{"compound": "stack of HfO2 (monoclinic, (010) orientation) between TiN(001) electrodes with its oxygen content raised by 3.7 atoms/nm²", "system": "Ti atom (bonded to 5 N at 1.94 to 2.15 Å; 2.3 Å from the defect's centre; in the electrode's outer plane) at an O vacancy (2.0 Å into the monoclinic HfO2(010) from the electrode's outer plane) in a stack", "method": "r2SCAN ΔSCF", "remark": "atoms' shifts narrowly missed their lab check; one small model of the interface; a lower structure may be missing", "ΔE_B(Ti 2p) relative to the same atom in the defect-free system [eV]": -0.59}